DFT results

Task: estimate the PBEsol result for a boron-for-carbon substitution (BC) (site 2 of 2) in Si2CGe in P3m1, No. 156 (12.5% B doping).
Answer: a 3.436 Å, lattice constant c 11.86 Å, ⟨d⟩ from the doped site to its 4 NNs 2.035 Å and relative change in volume per atom 1.447 %